We ran PBEsol ΔSCF on r2SCAN geometries on Ca on La's site next to Si on Al's site in rhombohedral LaAlO3 [R-3c] (charge 0, atom: Ca with 12 O at 2.49 to 2.88 Å, part of the defect) (remark: such values missed their lab check, which had only other elements) and found that its core-level Ca 2p binding-energy shift (relative to Ca on La's site at charge -1) is 0.11 eV.

When a vacuum-separated ZrO2 (011) slab containing 4 cation planes and constructed from the non-centrosymmetric orthorhombic structure (space group Pca2_1) (polar c axis, 38 Å² surface cell with 3 H2O adsorbed per face and 1 H⁺ moved from the P+ face to the P− face) is calculated with one-shot HSE06 on r2SCAN+rVV10 orbitals and geometries (remark: not checked against measurements; some molecules are loosely bound and turn easily; sensitive to the arrangement of H; the k-mesh can miss a band edge), the electron affinity (polarization's positive face) is 1.05 eV.

When the band of the bend of CH bonded to two C and Rh (the 2nd highest in wavenumber of 6 such; one mode per cell) at the reacting site after the step RuCp2 → Ru(C5H5)* + C5H5* on pristine Rh(111) slab (simulation cell of 1.0 nm²) is calculated with rev-vdW-DF2 (remark: such values missed their lab check in r2SCAN+rVV10; the product may have lower forms), the harmonic wavenumber is 1212 cm-1.

We ran r2SCAN+rVV10 on an NbOI2-type monolayer of TaOBrI (Br above, I below) (relaxed from a polar start) (remark: it has no polar well) and found that its lattice constant along the metal-oxygen chain axis is 3.852 Å, its lattice constant along the halogen-bridged axis is 7.210 Å and its metal dimerization (long minus short metal-metal distance across the halogen bridges) is 1.192 Å.

We ran DD-r2SCAN on zinc on the indium site (Zn_In) in bixbyite indium oxide [Ia-3, #206] (In site, CN = 6 (O), d_avg = 2.19 Å, M = 1 μB (q = 0), 0 μB (q = -1), metastable at q = 0) (remark: the same atoms are lower as another defect; such values missed their lab check) and found that its relaxation energy (charge 0, from the geometry of charge -1) is 0.73 eV, its Huang Rhys factor (charge 0, from the geometry of charge -1) is 22, its effective phonon energy (charge 0, along the 0/-1 configuration coordinate) is 26 meV, its relaxation energy (charge -1, from the geometry of charge 0) is 1.37 eV, its Huang Rhys factor (charge -1, from the geometry of charge 0) is 36 and its effective phonon energy (charge -1, along the 0/-1 configuration coordinate) is 35 meV.

We ran LAK on r2SCAN geometries on α-phase Ga2O3 (space group R-3c) with 2.08% of the O atoms replaced by Cl (1.3×10²¹ cm⁻³) (periodically repeated neutral dopants, lattice constants fixed at the undoped r2SCAN values, no SOC) (remark: the same calculation in HSE06 missed its lab check) and found that its optical effective mass along c (undoped host with as many electrons in rigid bands) is 0.455 m_e and its optical effective mass perpendicular to c (undoped host with as many electrons in rigid bands) is 0.430 m_e.

We ran PW6B95-D3(BJ)//ωB97X-D3(BJ) on MoF5 + SiH2Cl2 → Mo(SiHCl2)F4 + HF (silylation, gas phase) (remark: not checked against measurements) and found that its activation enthalpy at 298 K (from separated reactants, doublet path) is 136.1 kJ/mol.

We ran HSE06 on interstitial C near the interface of SiO2 on 4H-SiC(1-100) (5.1 Å into the amorphous SiO2 from interface 2, bonded to 1 O + 1 Si at charge +2, bonded to 1 O + 2 Si at charge -2) (remark: one site in one model; its depth differs with its charge; this method missed its lab check) and found that its isotropic C-13 hyperfine coupling of the atom with the most spin (charge state -1) is 64.5 MHz.

We ran r2SCAN on HSE06 geometries on the titanium–fluorine complex (Ti_Hf–F_O) in polar orthorhombic hafnium oxide [Pca21, #29] (charge +2, spin 1/2, on the O site with 3 Hf at a mean 2.10 Å, about C1 symmetry, nucleus: O with 3 Hf at 2.05 to 2.17 Å, 2.78 Å from the atom with the most spin) (remark: the electron may be partly the host's own) and found that its quadrupole coupling eQVzz/h of ¹⁷O is 0.92 MHz and its net spin on the atom (in its Voronoi cell) is 0.035 electrons.

When an interstitial palladium atom (Pd_i) in ordered Hf0.5Zr0.5O2 [P21, #4] (chemically ordered alloy) is calculated with r2SCAN with HSE06 band edges (remark: a further charge may be stable; a lower state may be missing), the highest stable charge is 4 e and the lowest stable charge is -4 e.

When the GeH2(SiH3)-SiH3 cluster model of SiGe at the second transition state of Ge–Si cleavage by F⁻(aq) (4 further explicit waters, etchant at 1 mol/L, direct path with no adduct; at this point: Ge-F breaks and H transfer) is calculated with B3LYP-D4/C-PCM, the Ge-Si distance (bond to the leaving group) is 4.272 Å and the magnitude of the imaginary frequency is 1124 cm-1.

We ran HSE06 on the silicon–silicon complex (Si_Ga–Si_Ga) in zinc-blende gallium phosphide (ground-state configuration in each charge state) (remark: not checked against measurements) and found that its lowest principal value of the elastic dipole (positive if it expands the crystal) (charge 0) is -6.6 eV, its middle principal value of the elastic dipole (positive if it expands the crystal) (charge 0) is -4.8 eV and its highest principal value of the elastic dipole (positive if it expands the crystal) (charge 0) is 1.2 eV.

When Hf on In's site next to Zn on Ga's site in InGaZnO4 [P2/m] (Ga and Zn ordered in rows, charge +1, spin 1/2, on the In site with 6 O at a mean 2.19 Å, about Cs symmetry, nucleus: In with 6 O at 2.15 to 2.25 Å, 3.14 Å from the atom with the most spin) is calculated with PBEsol on HSE06 geometries (remark: not a gapped ground state in this method), the quadrupole coupling eQVzz/h of ¹¹⁵In is 181 MHz and the net spin on the atom (in its Voronoi cell) is -0.001 electrons.

When the polar Pca2₁ phase of Hf0.5Zr0.5O2 with 3.12 cat.% Be and compensating vacancies on 1.56% of O sites ((111) film with ε_xx = ε_yy = -2% in the film plane, one Zr16Hf15BeO63 SQS supercell, homogeneous reversal, former spacer layers carrying the polarization afterwards and former polar layers acting as spacers) is calculated with GGA-PBEsol (remark: the same calculation in r2SCAN+rVV10 missed its lab check; real films switch at far lower fields), the intrinsic coercive field from the path's steepest slope (forward) is 9.4 MV/cm and the intrinsic coercive field from the path's steepest slope (backward) is 5.9 MV/cm.

We ran r2SCAN ΔSCF on r2SCAN+rVV10 geometries on an Al atom (in C2H5Al; bonded to C, and to 2 N and Ga of the surface) of reacted AlEt3 (split into C2H5Al (on Ga and N) and 2 × C2H5 (on Ga)) on clean GaN(10-10) surface (coverage 1.01 × 10¹⁴ cm⁻²) (remark: its lab check passed, but had no case like this; its calibration, in a metal, may not carry over; other products may be lower) and found that its core-level Al 2p3/2 binding energy (from the vacuum level of the adsorbate-free surface, calibrated to one measured line) is 79.12 eV.

When Se-substituted cubic BN (F-43m) ([Se] = 1.3×10²¹ cm⁻³, 1.56% of N sites) (periodically repeated neutral dopants, lattice constants fixed at the undoped r2SCAN values, no SOC) is calculated with HSE06 on r2SCAN geometries (remark: not checked against measurements), the number of free electrons per dopant is 1 and the theoretical band gap of the undoped host is 5.786 eV.

We ran PBE0-D3(BJ)/SMD//B3LYP-D4 on the breaking of the silicon–nitrogen bond of Si(CH2SiH3)(OH)2-NHSiH3, a cluster mimicking SiCN, by the F⁻ anion with the NH4⁺ cation in water (3 additional explicit water molecules, 1 M preassociated etchant, associative pathway) (remark: this method missed its lab check) and found that its Gibbs energy of the product complex relative to the separated reactants (25 °C) is -10.5 kJ/mol.

We ran r2SCAN-D4/SMD//B3LYP-D4 on the aqueous cleavage of the Si-F bond of Si(OH)3-F by water (1 further explicit water, in pure water, associative path) (remark: this method missed its lab check) and found that its Gibbs energy of the reactant complex relative to the separated reactants (25 °C) is 4.2 kJ/mol, its Gibbs energy of the intermediate relative to the separated reactants (adduct, 25 °C) is 32.3 kJ/mol, its Gibbs energy of the second transition state relative to the separated reactants (Si-F breaks and 2 H transfers, 25 °C) is 86.7 kJ/mol and its Gibbs energy of the product complex relative to the separated reactants (25 °C) is 30.3 kJ/mol.

When an O atom (bonded to 2 Ga at 1.78 to 1.79 Å) in amorphous Ga-Zn mixed oxide with a molar Ga-to-Zn ratio of 2:1 (pristine structure from quench run 4) is calculated with HSE06 on r2SCAN geometries (remark: such values missed their lab check; a learned potential made the glass), the quadrupole coupling C_Q of ¹⁷O is 4.65 MHz.

We ran rev-vdW-DF2//r2SCAN+rVV10 on the reaction Hf(OCH3)3* + F* → Hf vacancy + HfF(OCH3)3(g) at a top Hf atom (originally bonded to 6 F) on HfF4(-111) (cell area 1.78 nm²) (remark: not checked against measurements) and found that its desorption energy of the etch product is 3.07 eV.

We ran RPBE-D3//r2SCAN+rVV10 on BCl3 on a fluorinated rutile GeO2(110) slab with 5.6 terminal and 5.6 bridging F per square nanometre (molecularly adsorbed at 0.93 per nm²) (remark: not checked against measurements; depends on the slab's thickness; at best metastable, as a reacted form is lower in r2SCAN+rVV10) and found that its adsorption energy (negative if bound) is -0.27 eV.

When a C atom (bonded to 3 H and N; one of 8 alike) of intact adsorbed Hf(NMe2)4 on clean GaAs(110) surface (coverage 0.74 × 10¹⁴ cm⁻²) is calculated with r2SCAN+rVV10, the bond length C-H is 1.10 Å, the bond length C-N is 1.45 Å and the height above the adsorbate-free surface's top heavy atom is 2.9 Å.

When the gas-phase abstraction Rh(MeCp)(chd) + F → Rh(cyclo[CH2CHCHCHCHCH])(MeCp) + HF (chd: 1,3-cyclohexadiene) is calculated with r2SCAN-D4//ωB97X-D3(BJ) (remark: the same calculation in ωB97M-V missed its lab check on activation energies), the activation enthalpy at 298 K (from separated reactants, doublet path) is -192.2 kJ/mol.

We ran LAK on r2SCAN geometries on a Zn atom (bonded to 4 O; 3.63 Å from the defect) at interstitial H (charge -1; as H on metal; nearest metals Ga at 1.7 Å, Zn at 1.7 Å, Ga at 2.5 Å, In at 3.5 Å and In at 3.6 Å) in amorphous indium gallium zinc oxide with an atomic ratio of In:Ga:Zn = 2:3:1 (remark: such values missed their lab check; a learned potential made the glass; usually not the lowest form at this charge; includes a lasting rearrangement of the glass) and found that its quadrupole coupling C_Q of ⁶⁷Zn is -21.2 MHz.